| Formula | Space group | Functional | Remark | Net magnetic moment [μB/atom] |
|---|---|---|---|---|
| BaSrTi2O6 | I4mm | r²SCAN | - | 0.00 |
| orthorhombic V3Tm2Ge4 | Pnma, #62 | r²SCAN | 4f moments left out | 0.11 |
| La3Ni2Cu3 | Cmcm | BEEF-vdW | - | 0.00 |
| hexagonal La2NBr | P6_3/mmc, #194 | r²SCAN | - | 0.00 |
| trigonal Bi2Sr2Te5 | P-3m1, #164 | r²SCAN+rVV10 | - | 0.00 |
| monoclinic CuZr2Si2 | C2/m, #12 | r²SCAN | - | 0.00 |
| NiAs-type IrSb | - | r²SCAN | - | 0.00 |
| tetragonal WAl2O6 | P4_2/mnm, #136 | r²SCAN+rVV10 | - | 0.00 |
| orthorhombic Al2MgSiN4 | Pmn2_1, #31 | r²SCAN | - | 0.00 |
| hexagonal Ti3HgN2 | P6_3/mmc, #194 | PBEsol | - | 0.00 |
| monoclinic Fe4Cs7F15 | P2_1/c, #14 | r²SCAN+U | - | 0.00 |
| tetragonal Pd6S | P4/mmm, #123 | r²SCAN | - | 0.00 |
| monoclinic FeTlSe2 | C2/m, #12 | r²SCAN | - | 0.00 |
| monoclinic La2Sr2O5 | Cc, #9 | HSE06 | - | 0.00 |
| CaCrF4 | I4/mcm | PBEsol | - | 0.00 |
| cubic Fe4YDy | F-43m, #216 | r²SCAN | 4f moments left out | 1.25 |